DFT results

According to PBEsol (partly with r²SCAN force constants) + T-matrix and Boltzmann transport, Feᵢ in 3C-SiC [No. 216] (net charge +2 per defect, number density 1 x 10^20/cm^3, scattering by free charge carriers excluded) (remark: the same calculation in r2SCAN missed its lab check on dopants that give free carriers; the defect's scattering is probably a little low) has a mean defect-induced phonon scattering rate at 2 THz of 0.36 ns⁻¹, a mean defect-induced phonon scattering rate at 3 THz of 2.1 ns⁻¹, a mean defect-induced phonon scattering rate at 4 THz of 7.7 ns⁻¹, a mean defect-induced phonon scattering rate at 6 THz of 41 ns⁻¹, a mean defect-induced phonon scattering rate at 8 THz of 110 ns⁻¹ and a mean defect-induced phonon scattering rate at 12 THz of 130 ns⁻¹.
According to PBEsol (partly with r²SCAN force constants) + T-matrix and Boltzmann transport, Cu(Al) in α-Al₂O₃ (neutral defect with 2 unpaired electrons, concentration 1 × 10²⁰ cm⁻³) (remark: the same calculation in r2SCAN missed its lab check; leaves out scattering by the defect's spin or reorientation) has a mean defect-induced phonon scattering rate at 2 THz of 0.24 ns⁻¹, a mean defect-induced phonon scattering rate at 3 THz of 1.6 ns⁻¹, a mean defect-induced phonon scattering rate at 4 THz of 7.1 ns⁻¹, a mean defect-induced phonon scattering rate at 6 THz of 96 ns⁻¹, a mean defect-induced phonon scattering rate at 8 THz of 88 ns⁻¹ and a mean defect-induced phonon scattering rate at 12 THz of 64 ns⁻¹.
According to PBEsol (partly with r²SCAN force constants) + T-matrix and Boltzmann transport, Cd on Zn's site in wurtzite ZnO [P63mc] (neutral, 1e20 defects/cm³) (remark: the same calculation in r2SCAN missed its lab check) has a mean defect-induced phonon scattering rate at 1.5 THz of 5.8 ns⁻¹, a mean defect-induced phonon scattering rate at 2 THz of 79 ns⁻¹, a mean defect-induced phonon scattering rate at 3 THz of 31 ns⁻¹ and a mean defect-induced phonon scattering rate at 4 THz of 24 ns⁻¹.
According to r²SCAN + T-matrix and Boltzmann transport, As(Ga) in rhombohedral ZnInGaO₄ [No. 160] (ordered cell, defect charge +2, defect density 1e20 cm⁻³, scattering by free carriers not included) (remark: this method missed its lab check on dopants that give free carriers; the defect's scattering is probably a little low; the real, disordered material conducts heat much less well) has a mean defect-induced phonon scattering rate at 0.5 THz of 0.0088 ns⁻¹, a mean defect-induced phonon scattering rate at 1 THz of 0.12 ns⁻¹, a mean defect-induced phonon scattering rate at 1.5 THz of 0.55 ns⁻¹, a mean defect-induced phonon scattering rate at 2 THz of 1.8 ns⁻¹, a mean defect-induced phonon scattering rate at 3 THz of 27 ns⁻¹ and a mean defect-induced phonon scattering rate at 4 THz of 35 ns⁻¹.
According to PBEsol (partly with r²SCAN force constants) + T-matrix and Boltzmann transport, Ag on Mg's site in MgO [Fm-3m] (charge -1, no free-carrier scattering, 1e20 defects/cm³) (remark: the same calculation in r2SCAN missed its lab check on dopants that give free carriers; the defect's scattering is probably a little low) has a mean defect-induced phonon scattering rate at 2 THz of 4.0 ns⁻¹, a mean defect-induced phonon scattering rate at 3 THz of 430 ns⁻¹, a mean defect-induced phonon scattering rate at 4 THz of 64 ns⁻¹, a mean defect-induced phonon scattering rate at 6 THz of 40 ns⁻¹, a mean defect-induced phonon scattering rate at 8 THz of 94 ns⁻¹ and a mean defect-induced phonon scattering rate at 12 THz of 170 ns⁻¹.
At the PBEsol (partly with r²SCAN force constants) + T-matrix and Boltzmann transport level, S on P's site in zinc-blende AlP [F-43m] (charge +1, no free-carrier scattering, 1e20 defects/cm³) (remark: the same calculation in r2SCAN missed its lab check on dopants that give free carriers; the defect's scattering is probably a little low) shows a mean defect-induced phonon scattering rate at 1 THz of 0.0032 ns⁻¹, a mean defect-induced phonon scattering rate at 1.5 THz of 0.019 ns⁻¹, a mean defect-induced phonon scattering rate at 2 THz of 0.080 ns⁻¹, a mean defect-induced phonon scattering rate at 3 THz of 1.4 ns⁻¹, a mean defect-induced phonon scattering rate at 4 THz of 7.1 ns⁻¹ and a mean defect-induced phonon scattering rate at 6 THz of 4.4 ns⁻¹.
At the HSE06 (partly with r²SCAN force constants) + T-matrix and Boltzmann transport level, a substitutional vanadium atom in cubic C [No. 227] (q = -1, S = 2/2, without phonon–carrier scattering, n_def = 1×10²⁰ cm⁻³) (remark: the same calculation in r2SCAN missed its lab check on dopants that give free carriers; leaves out scattering by the defect's spin or reorientation; from a small supercell, whose images affect the defect strongly) shows a mean defect-induced phonon scattering rate at 4 THz of 1.9 ns⁻¹, a mean defect-induced phonon scattering rate at 6 THz of 99 ns⁻¹, a mean defect-induced phonon scattering rate at 8 THz of 170 ns⁻¹, a mean defect-induced phonon scattering rate at 12 THz of 73 ns⁻¹, a mean defect-induced phonon scattering rate at 16 THz of 170 ns⁻¹ and a mean defect-induced phonon scattering rate at 24 THz of 120 ns⁻¹.
At the HSE06 (partly with r²SCAN force constants) + T-matrix and Boltzmann transport level, interstitial B in zinc-blende GaAs [F-43m] (charge +1, no free-carrier scattering, 1e20 defects/cm³) (remark: the same calculation in r2SCAN missed its lab check on dopants that give free carriers; the defect's scattering is probably a little low; from a small supercell, whose images affect the defect strongly) shows a mean defect-induced phonon scattering rate at 0.5 THz of 0.035 ns⁻¹, a mean defect-induced phonon scattering rate at 1 THz of 0.94 ns⁻¹, a mean defect-induced phonon scattering rate at 1.5 THz of 22 ns⁻¹, a mean defect-induced phonon scattering rate at 2 THz of 85 ns⁻¹, a mean defect-induced phonon scattering rate at 3 THz of 63 ns⁻¹ and a mean defect-induced phonon scattering rate at 4 THz of 74 ns⁻¹.